Relaxed structures from a DFT study of interstitial H at the perfect 60° dislocation in Si (Fd-3m)

They can include metastable forms and reference structures, such as a clean host or a free molecule. Learned potentials proposed many of the starting structures, and made any amorphous part.

The defect in the dipole's cell (HSi576, net moment 1 μB), relaxed in r2SCAN:
577
Lattice="18.2425 -18.9558 -1.0481 21.6862 18.9558 0.6063 0 0 15.3992" pbc="T T T"
Si 23.852 -0.406 -0.183
Si 25.998 0.458 -0.187
Si 17.624 -2.762 -0.061
Si 19.83 -16.199 0.008
Si 22.111 -15.397 0.021
Si 22.261 -5.926 0.049
Si 15.474 -3.598 0.006
Si 22.103 -3.561 -0.034
Si 24.315 -2.746 -0.013
H 29.119 0.731 -0.048
Si 15.49 -15.434 0.064
Si 15.644 -13.083 0.134
Si 22.278 -13.031 0.07
Si 24.55 -12.269 0.111
Si 17.85 -12.249 0.087
Si 17.893 -9.89 0.106
Si 24.594 -9.877 0.108
Si 20.104 -9.084 0.081
Si 13.498 -6.833 0.144
Si 20.048 -6.721 0.05
Si 26.839 -6.657 0.123
Si 15.64 -5.95 0.086
Si 29.088 -3.321 0.144
Si 11.293 -3.178 0.143
Si 13.544 -9.151 0.174
Si 26.849 -9.08 0.167
Si 29.09 -5.773 0.187
Si 11.344 -9.881 0.341
Si 10.886 -0.929 0.33
Si 31.518 -2.646 0.358
Si 9.124 -6.141 0.481
Si 38.793 -0.429 0.512
Si 32.166 -0.327 0.467
Si 34.467 0.403 0.521
Si 6.909 -6.78 0.602
Si 9.137 -3.855 0.587
Si 34.953 2.732 0.727
Si 4.978 -2.741 0.755
Si 30.824 3.836 0.905
Si 33.037 6.768 0.88
Si 5.425 -0.406 0.968
Si 7.701 0.313 1.037
Si 1.138 0.418 0.972
Si 30.822 6.126 1.002
Si 8.398 2.62 1.133
Si 28.598 9.869 1.138
Si 28.666 3.178 1.348
Si 10.839 3.288 1.341
Si 10.841 5.741 1.296
Si 26.449 6.803 1.319
Si 13.085 9.056 1.315
Si 26.403 9.127 1.296
Si 24.294 13.072 1.347
Si 17.676 5.91 1.431
Si 24.301 5.936 1.389
Si 13.092 6.631 1.359
Si 19.887 6.708 1.429
Si 19.834 9.071 1.399
Si 15.339 9.857 1.374
Si 22.044 9.878 1.374
Si 22.089 12.238 1.394
Si 15.386 12.25 1.373
Si 17.657 13.016 1.412
Si 24.444 15.424 1.417
Si 15.621 2.724 1.494
Si 22.313 2.745 1.536
Si 17.83 3.545 1.513
Si 24.463 3.583 1.471
Si 17.823 15.382 1.463
Si 20.104 16.187 1.475
Si 29.043 0.931 1.576
Si 13.972 -0.458 1.673
Si 20.543 -0.415 1.721
Si 16.111 0.387 1.662
Si 22.724 0.404 1.728
Si 27.152 -0.338 1.796
Si 18.764 -15.397 1.943
Si 18.754 -3.568 1.88
Si 25.537 -3.511 1.947
Si 14.372 -2.808 1.926
Si 20.939 -2.762 1.869
Si 16.531 -16.242 1.967
Si 18.937 -13.038 2.001
Si 21.173 -12.235 1.996
Si 21.221 -9.869 2.006
Si 16.8 -9.096 2.036
Si 23.458 -9.082 2.023
Si 16.738 -6.743 2.011
Si 23.417 -6.703 1.986
Si 18.922 -5.927 1.967
Si 25.652 -5.894 2.025
Si 12.359 -3.906 2.046
Si 27.784 -2.642 2.014
Si 14.591 -12.26 2.068
Si 14.617 -9.923 2.095
Si 27.974 -9.925 2.112
Si 30.227 -6.628 2.138
Si 12.434 -6.188 2.122
Si 32.513 -5.888 2.245
Si 10.24 -9.161 2.305
Si 32.637 -3.502 2.286
Si 34.978 -2.767 2.347
Si 10.228 -6.86 2.366
Si 35.493 -0.437 2.43
Si 37.762 0.381 2.449
Si 31.241 0.714 2.383
Si 5.859 -5.959 2.55
Si 8.117 -2.949 2.547
Si 5.928 -3.631 2.647
Si 33.988 3.62 2.678
Si 10.839 -0.897 2.775
Si 31.784 2.959 2.785
Si 34.071 5.949 2.778
Si 2.182 -0.394 2.897
Si 4.468 0.412 2.936
Si 8.561 -0.666 2.958
Si 4.955 2.746 2.993
Si 29.724 6.832 2.976
Si 29.701 9.135 3.034
Si 7.299 3.467 3.059
Si 7.421 5.857 3.093
Si 27.554 6.064 3.241
Si 9.708 6.597 3.197
Si 11.96 9.896 3.221
Si 25.31 9.932 3.216
Si 12.147 2.623 3.321
Si 14.284 5.874 3.305
Si 16.518 6.689 3.343
Si 23.193 6.728 3.313
Si 16.479 9.068 3.308
Si 23.136 9.083 3.291
Si 18.716 9.857 3.324
Si 18.766 12.224 3.334
Si 25.339 12.261 3.253
Si 21.004 13.029 3.33
Si 25.564 2.796 3.412
Si 14.394 3.492 3.383
Si 21.177 3.557 3.442
Si 27.645 3.742 3.372
Si 21.009 5.915 3.358
Si 21.177 15.389 3.389
Si 23.418 16.226 3.37
Si 12.685 0.304 3.501
Si 18.994 2.747 3.458
Si 17.223 -0.424 3.627
Si 19.388 0.4 3.619
Si 23.905 -0.399 3.689
Si 26.064 0.484 3.71
Si 22.105 -3.557 3.816
Si 17.633 -2.767 3.795
Si 24.32 -2.745 3.841
Si 19.829 -16.196 3.858
Si 15.487 -15.433 3.904
Si 22.107 -15.39 3.869
Si 22.277 -13.026 3.919
Si 17.851 -12.25 3.935
Si 20.104 -9.084 3.93
Si 20.049 -6.72 3.897
Si 15.64 -5.956 3.941
Si 22.262 -5.924 3.898
Si 15.485 -3.601 3.851
Si 11.215 -2.997 3.856
Si 15.643 -13.079 3.973
Si 24.548 -12.265 3.958
Si 17.893 -9.89 3.954
Si 24.594 -9.874 3.957
Si 26.849 -9.079 4.017
Si 13.512 -6.87 4.049
Si 26.839 -6.655 3.973
Si 29.09 -5.772 4.036
Si 29.086 -3.323 3.996
Si 13.548 -9.181 4.054
Si 11.342 -9.901 4.197
Si 31.513 -2.657 4.202
Si 9.133 -6.093 4.318
Si 32.126 -0.338 4.278
Si 34.444 0.401 4.345
Si 6.918 -6.75 4.444
Si 9.129 -3.795 4.412
Si 38.799 -0.433 4.363
Si 5.003 -2.742 4.62
Si 34.949 2.73 4.569
Si 33.026 6.746 4.739
Si 1.123 0.423 4.815
Si 30.813 3.796 4.782
Si 5.526 -0.418 4.858
Si 30.809 6.094 4.866
Si 7.871 0.292 4.975
Si 8.431 2.627 4.993
Si 28.6 9.896 4.982
Si 26.423 6.868 5.129
Si 26.392 9.178 5.124
Si 10.854 3.296 5.199
Si 10.847 5.746 5.15
Si 24.297 5.946 5.235
Si 13.096 6.632 5.21
Si 13.087 9.056 5.166
Si 19.834 9.07 5.249
Si 15.341 9.855 5.225
Si 22.045 9.879 5.223
Si 15.388 12.246 5.226
Si 22.09 12.24 5.245
Si 24.3 13.068 5.203
Si 15.61 2.724 5.34
Si 28.728 2.982 5.313
Si 24.449 3.59 5.324
Si 17.673 5.907 5.282
Si 19.885 6.706 5.28
Si 17.658 13.011 5.263
Si 17.827 15.375 5.313
Si 24.46 15.423 5.278
Si 20.104 16.184 5.323
Si 22.302 2.754 5.38
Si 17.825 3.539 5.362
Si 13.84 -0.503 5.495
Si 16.008 0.376 5.495
Si 20.543 -0.416 5.558
Si 22.704 0.41 5.555
Si 18.757 -3.572 5.733
Si 20.94 -2.762 5.72
Si 27.251 -0.326 5.686
Si 16.527 -16.236 5.814
Si 18.764 -15.399 5.794
Si 21.172 -12.237 5.848
Si 23.416 -6.705 5.837
Si 18.929 -5.93 5.818
Si 12.287 -3.736 5.81
Si 25.538 -3.512 5.799
Si 14.375 -2.811 5.763
Si 18.935 -13.04 5.852
Si 14.605 -12.276 5.923
Si 21.22 -9.87 5.856
Si 16.805 -9.095 5.887
Si 23.458 -9.084 5.873
Si 16.745 -6.741 5.862
Si 12.386 -6.061 5.938
Si 25.65 -5.894 5.877
Si 27.786 -2.646 5.865
Si 14.634 -9.95 5.955
Si 27.975 -9.921 5.962
Si 30.229 -6.622 5.988
Si 10.242 -9.141 6.145
Si 32.515 -5.882 6.095
Si 32.643 -3.494 6.135
Si 10.219 -6.838 6.205
Si 34.984 -2.764 6.194
Si 35.487 -0.433 6.264
Si 37.763 0.384 6.293
Si 31.382 0.655 6.251
Si 5.875 -5.951 6.406
Si 8.178 -2.947 6.421
Si 29.099 0.881 6.401
Si 5.972 -3.62 6.512
Si 34.019 3.621 6.537
Si 31.831 2.94 6.638
Si 34.084 5.949 6.63
Si 2.161 -0.392 6.726
Si 4.428 0.422 6.745
Si 4.953 2.751 6.835
Si 29.712 6.858 6.814
Si 8.761 -0.722 6.916
Si 7.298 3.482 6.9
Si 7.42 5.867 6.938
Si 29.701 9.158 6.875
Si 27.506 6.181 7.049
Si 9.708 6.603 7.046
Si 27.574 3.897 7.111
Si 23.139 9.088 7.142
Si 11.961 9.901 7.072
Si 25.319 9.926 7.078
Si 25.353 12.26 7.111
Si 12.15 2.592 7.18
Si 25.564 2.796 7.248
Si 14.392 3.481 7.236
Si 14.282 5.866 7.157
Si 21.012 5.917 7.21
Si 16.516 6.684 7.194
Si 23.196 6.734 7.164
Si 16.478 9.063 7.159
Si 18.715 9.854 7.174
Si 18.764 12.221 7.185
Si 21.001 13.026 7.179
Si 21.17 15.385 7.237
Si 23.405 16.227 7.213
Si 18.993 2.747 7.308
Si 21.176 3.557 7.293
Si 17.213 -0.42 7.444
Si 12.75 0.278 7.425
Si 23.821 -0.404 7.516
Si 19.387 0.4 7.451
Si 25.959 0.445 7.505
Si 17.623 -2.761 7.638
Si 19.833 -16.199 7.709
Si 22.113 -15.397 7.722
Si 20.048 -6.722 7.75
Si 22.259 -5.925 7.748
Si 15.473 -3.597 7.706
Si 22.103 -3.561 7.666
Si 24.311 -2.741 7.686
Si 15.501 -15.434 7.765
Si 15.649 -13.083 7.833
Si 22.279 -13.03 7.77
Si 24.551 -12.268 7.811
Si 17.853 -12.248 7.787
Si 17.894 -9.89 7.805
Si 24.596 -9.875 7.808
Si 20.104 -9.084 7.781
Si 13.498 -6.831 7.844
Si 26.843 -6.652 7.823
Si 15.64 -5.949 7.786
Si 29.098 -3.31 7.843
Si 11.293 -3.176 7.842
Si 13.544 -9.149 7.873
Si 26.851 -9.077 7.867
Si 29.094 -5.764 7.887
Si 11.345 -9.877 8.04
Si 10.886 -0.927 8.029
Si 31.537 -2.638 8.056
Si 9.124 -6.137 8.18
Si 38.804 -0.431 8.217
Si 32.241 -0.331 8.164
Si 34.515 0.394 8.221
Si 6.908 -6.774 8.302
Si 9.137 -3.852 8.287
Si 34.971 2.728 8.426
Si 4.977 -2.742 8.456
Si 30.808 3.851 8.589
Si 33.035 6.772 8.577
Si 5.422 -0.406 8.668
Si 7.699 0.313 8.737
Si 1.145 0.416 8.675
Si 30.818 6.137 8.696
Si 8.398 2.62 8.832
Si 28.595 9.877 8.837
Si 29.049 0.918 8.855
Si 28.65 3.17 9.005
Si 10.839 3.288 9.041
Si 10.841 5.741 8.995
Si 26.428 6.841 9.014
Si 13.086 9.055 9.015
Si 26.392 9.155 8.997
Si 24.294 13.071 9.049
Si 17.676 5.911 9.132
Si 24.294 5.942 9.088
Si 13.093 6.63 9.059
Si 19.887 6.709 9.129
Si 19.834 9.072 9.1
Si 15.341 9.855 9.075
Si 22.044 9.879 9.074
Si 15.388 12.247 9.076
Si 22.088 12.239 9.095
Si 17.659 13.013 9.114
Si 24.443 15.424 9.119
Si 15.622 2.724 9.194
Si 22.303 2.749 9.234
Si 17.83 3.546 9.213
Si 24.45 3.587 9.161
Si 17.828 15.379 9.165
Si 20.108 16.186 9.177
Si 13.972 -0.458 9.374
Si 20.529 -0.415 9.422
Si 27.187 -0.297 9.446
Si 16.112 0.387 9.363
Si 22.701 0.406 9.423
Si 18.768 -15.396 9.646
Si 18.752 -3.569 9.579
Si 25.542 -3.5 9.642
Si 14.373 -2.807 9.626
Si 20.936 -2.762 9.567
Si 16.536 -16.241 9.67
Si 18.938 -13.037 9.701
Si 21.174 -12.234 9.696
Si 21.223 -9.868 9.705
Si 16.799 -9.097 9.735
Si 23.46 -9.079 9.722
Si 16.737 -6.744 9.711
Si 23.42 -6.7 9.685
Si 18.921 -5.928 9.666
Si 25.654 -5.885 9.723
Si 12.359 -3.904 9.746
Si 27.783 -2.612 9.7
Si 14.588 -12.261 9.765
Si 14.616 -9.924 9.793
Si 27.974 -9.925 9.811
Si 30.228 -6.626 9.836
Si 12.434 -6.186 9.821
Si 32.515 -5.887 9.947
Si 10.24 -9.157 10.003
Si 32.638 -3.501 9.986
Si 34.982 -2.768 10.048
Si 31.175 0.716 9.976
Si 10.228 -6.858 10.065
Si 35.515 -0.442 10.136
Si 8.116 -2.948 10.248
Si 37.776 0.379 10.157
Si 5.858 -5.958 10.252
Si 5.928 -3.631 10.349
Si 31.774 2.94 10.447
Si 33.979 3.614 10.364
Si 10.839 -0.896 10.475
Si 34.069 5.945 10.47
Si 2.182 -0.395 10.603
Si 4.468 0.411 10.639
Si 8.56 -0.666 10.658
Si 4.955 2.746 10.695
Si 29.721 6.84 10.667
Si 29.699 9.142 10.732
Si 7.299 3.467 10.76
Si 7.421 5.857 10.793
Si 27.542 6.091 10.917
Si 9.709 6.597 10.897
Si 11.961 9.897 10.921
Si 25.308 9.935 10.927
Si 12.147 2.623 11.021
Si 27.611 3.777 10.992
Si 14.285 5.874 11.005
Si 16.519 6.688 11.045
Si 23.191 6.73 11.015
Si 16.48 9.067 11.01
Si 23.135 9.085 10.993
Si 18.717 9.856 11.026
Si 18.767 12.224 11.037
Si 25.339 12.263 10.96
Si 21.005 13.028 11.032
Si 25.548 2.802 11.103
Si 14.395 3.491 11.083
Si 21.175 3.558 11.143
Si 21.008 5.917 11.061
Si 21.178 15.388 11.092
Si 23.419 16.225 11.073
Si 12.685 0.304 11.201
Si 18.993 2.747 11.16
Si 17.222 -0.423 11.331
Si 19.387 0.401 11.324
Si 26.056 0.486 11.349
Si 23.899 -0.397 11.369
Si 22.104 -3.557 11.514
Si 17.633 -2.766 11.495
Si 24.319 -2.743 11.534
Si 19.83 -16.195 11.561
Si 15.483 -15.431 11.602
Si 22.108 -15.389 11.571
Si 22.277 -13.025 11.619
Si 17.85 -12.25 11.634
Si 20.104 -9.084 11.629
Si 20.049 -6.72 11.596
Si 15.641 -5.955 11.641
Si 22.262 -5.923 11.596
Si 15.486 -3.601 11.551
Si 11.215 -2.997 11.556
Si 15.641 -13.078 11.671
Si 24.548 -12.264 11.658
Si 17.892 -9.89 11.653
Si 24.594 -9.873 11.656
Si 26.849 -9.078 11.715
Si 13.513 -6.869 11.748
Si 26.839 -6.654 11.669
Si 29.089 -5.77 11.731
Si 29.083 -3.319 11.677
Si 13.55 -9.178 11.752
Si 11.344 -9.896 11.894
Si 31.504 -2.643 11.893
Si 32.086 -0.31 11.904
Si 9.133 -6.095 12.019
Si 34.425 0.409 12.023
Si 6.918 -6.753 12.145
Si 9.129 -3.796 12.112
Si 38.798 -0.434 12.074
Si 5.003 -2.743 12.322
Si 34.942 2.733 12.258
Si 30.835 3.814 12.444
Si 33.033 6.752 12.431
Si 1.123 0.425 12.521
Si 5.527 -0.418 12.56
Si 30.817 6.107 12.553
Si 7.872 0.292 12.675
Si 8.431 2.627 12.693
Si 28.601 9.893 12.684
Si 10.847 5.746 12.85
Si 26.432 6.851 12.835
Si 26.397 9.165 12.831
Si 28.72 3.055 12.903
Si 10.854 3.296 12.899
Si 24.299 5.946 12.936
Si 13.096 6.633 12.91
Si 13.087 9.056 12.866
Si 15.34 9.856 12.926
Si 22.045 9.878 12.926
Si 15.387 12.248 12.927
Si 22.091 12.239 12.947
Si 24.3 13.067 12.91
Si 15.61 2.723 13.042
Si 24.446 3.591 13.019
Si 17.673 5.906 12.983
Si 19.886 6.705 12.982
Si 19.834 9.07 12.952
Si 17.657 13.012 12.965
Si 17.824 15.376 13.016
Si 24.461 15.422 12.982
Si 20.102 16.184 13.026
Si 22.302 2.751 13.081
Si 17.826 3.539 13.064
Si 13.84 -0.504 13.196
Si 16.007 0.375 13.197
Si 20.554 -0.415 13.261
Si 27.196 -0.36 13.331
Si 22.721 0.409 13.253
Si 18.758 -3.572 13.433
Si 20.942 -2.762 13.419
Si 16.517 -16.237 13.513
Si 18.757 -15.399 13.494
Si 21.17 -12.238 13.547
Si 23.414 -6.707 13.535
Si 18.929 -5.93 13.518
Si 12.286 -3.738 13.509
Si 25.533 -3.518 13.494
Si 14.374 -2.812 13.463
Si 18.932 -13.04 13.551
Si 14.603 -12.278 13.621
Si 21.219 -9.871 13.556
Si 16.804 -9.096 13.586
Si 23.457 -9.085 13.572
Si 16.746 -6.741 13.562
Si 12.385 -6.063 13.638
Si 25.649 -5.899 13.574
Si 27.784 -2.664 13.557
Si 29.105 0.883 13.641
Si 14.632 -9.951 13.654
Si 27.974 -9.92 13.66
Si 30.226 -6.62 13.685
Si 10.243 -9.146 13.844
Si 32.511 -5.874 13.793
Si 32.632 -3.482 13.829
Si 10.218 -6.842 13.905
Si 34.974 -2.759 13.893
Si 31.391 0.671 13.913
Si 35.449 -0.424 13.959
Si 37.739 0.385 13.994
Si 5.876 -5.953 14.107
Si 8.178 -2.948 14.121
Si 5.972 -3.622 14.212
Si 34.01 3.62 14.228
Si 31.812 2.953 14.323
Si 34.08 5.949 14.327
Si 2.162 -0.391 14.429
Si 4.429 0.424 14.446
Si 4.954 2.752 14.535
Si 29.722 6.846 14.513
Si 8.762 -0.723 14.616
Si 7.299 3.482 14.6
Si 7.42 5.868 14.638
Si 29.703 9.148 14.576
Si 27.528 6.132 14.747
Si 9.708 6.604 14.745
Si 27.597 3.832 14.814
Si 23.141 9.085 14.843
Si 11.961 9.902 14.77
Si 25.325 9.914 14.784
Si 25.356 12.252 14.814
Si 12.15 2.592 14.88
Si 25.56 2.791 14.944
Si 14.391 3.481 14.936
Si 14.281 5.866 14.857
Si 21.015 5.914 14.911
Si 16.515 6.684 14.894
Si 23.199 6.731 14.866
Si 16.477 9.063 14.859
Si 18.714 9.854 14.875
Si 18.763 12.221 14.886
Si 21 13.025 14.88
Si 21.17 15.385 14.938
Si 23.404 16.229 14.913
Si 18.996 2.746 15.01
Si 21.181 3.554 14.997
Si 17.218 -0.42 15.145
Si 12.749 0.277 15.125
Si 19.394 0.399 15.152
